{"formula": "TmNiSi2", "sg": "Cmcm", "case": "(001) surface, outermost layer TmNiSi2, subsurface TmNiSi2", "xc": "r²SCAN", "surface energy per unit area [J/m²]": 1.52}
{"formula": "TmCoGa5", "sg": "P4/mmm", "case": "(112) surface, outermost layer 2 Ga, subsurface TmCoGa", "xc": "r²SCAN", "surface energy per unit area [J/m²]": 1.26}
{"formula": "Bi5Ir2O12", "sg": "C2/m", "case": "(10-1) surface, ending in 2 O over Bi", "xc": "r²SCAN", "surface energy per unit area [J/m²]": 0.36}
{"formula": "KMnO4", "sg": "Pnma", "case": "(100) surface, ending in O over Mn, 2 O and KO", "xc": "r²SCAN", "surface energy per unit area [J/m²]": 0.26}
{"formula": "CaV2O6", "sg": "C2/m", "case": "(111) surface, outermost layer O, subsurface O and O", "xc": "r²SCAN", "surface energy per unit area [J/m²]": 0.52}
{"formula": "PrO", "sg": "Fm-3m", "case": "(110) surface, outermost layer half a layer of PrO, subsurface PrO", "xc": "r²SCAN", "surface energy per unit area [J/m²]": 1.23}
{"formula": "Nb9WO25", "sg": "C2", "case": "(10-1) surface, outermost layer half a layer of O, subsurface NbO", "xc": "r2SCAN+U", "surface energy per unit area [J/m²]": 0.98}
{"formula": "ErCoSi", "sg": "Pnma", "case": "(100) surface, ending in Er over Co", "xc": "r²SCAN", "surface energy per unit area [J/m²]": 1.82}
{"formula": "Pr2O2Te", "sg": "I4/mmm", "case": "(103) surface, ending in O over Pr2Te", "xc": "r²SCAN", "surface energy per unit area [J/m²]": 0.75}
{"formula": "full-Heusler Rh2MnSn", "case": "(110) surface, outermost layer Rh2MnSn, subsurface Rh2MnSn", "xc": "r²SCAN", "surface energy per unit area [J/m²]": 1.56}
{"formula": "SrGe2B2O8", "sg": "Pnma", "case": "(100) surface, outermost layer O (out of 3 O), subsurface 2 B, 2 O (out of 3 O) and 2 O", "xc": "r²SCAN", "surface energy per unit area [J/m²]": 0.60}
{"formula": "Y3Zn9Al2", "sg": "Immm", "case": "(100) surface, outermost layer Y3Zn9Al2, subsurface Y3Zn9Al2", "xc": "r²SCAN", "surface energy per unit area [J/m²]": 1.35}
{"formula": "epsilon1-Cu3Ge", "case": "(001) surface, outermost layer CuGe, subsurface 2 Cu", "xc": "r²SCAN", "surface energy per unit area [J/m²]": 1.04}
{"formula": "Co3CuN", "sg": "Pm-3m", "case": "(111) surface, ending in half a plane of N over Co3Cu", "xc": "r²SCAN", "surface energy per unit area [J/m²]": 1.99}
{"formula": "Zn2BeO3", "sg": "Imm2", "case": "(010) surface, outermost layer Zn, subsurface O", "xc": "r²SCAN", "surface energy per unit area [J/m²]": 1.41}
{"formula": "La6P5", "sg": "C2/m", "case": "(131) surface, outermost layer La6P5, subsurface La6P5", "xc": "r2SCAN+rVV10", "surface energy per unit area [J/m²]": 0.82}
{"formula": "LaIn3", "sg": "Pm-3m", "case": "(110) surface, outermost layer half a layer of In, subsurface LaIn", "xc": "r²SCAN", "surface energy per unit area [J/m²]": 0.86}
{"formula": "Li2Ca", "sg": "Fd-3m", "case": "(111) surface, ending in half a plane of Li over Ca", "xc": "r²SCAN", "surface energy per unit area [J/m²]": 0.62}
{"formula": "AgPdRhO4", "sg": "Imma", "case": "(011) surface, outermost layer half a layer of Pd, subsurface Ag", "xc": "r²SCAN", "surface energy per unit area [J/m²]": 1.23}
{"formula": "stannite Cu2CdGeSe4", "case": "(101) surface, outermost layer half a layer of Cd, subsurface Se", "xc": "r²SCAN", "surface energy per unit area [J/m²]": 0.52}
{"formula": "warwickite-type MgGaO(BO3)", "case": "(210) surface, outermost layer 4 O, subsurface B", "xc": "r²SCAN", "surface energy per unit area [J/m²]": 0.87}
{"formula": "Dy2Co(SO4)2(TeO3)2", "sg": "P-1", "case": "(010) surface, outermost layer O, subsurface O and OTe", "xc": "r2SCAN+U", "surface energy per unit area [J/m²]": 0.37}
{"formula": "Sc6MnSb2", "sg": "P-62m", "case": "(10-10) surface, outermost layer Sc, subsurface Sb", "xc": "r²SCAN", "surface energy per unit area [J/m²]": 1.08}
{"formula": "BaRe2O8·H2O", "sg": "P-1", "case": "(010) surface, outermost layer half a layer of O2H4, subsurface O", "xc": "r²SCAN", "surface energy per unit area [J/m²]": 0.28}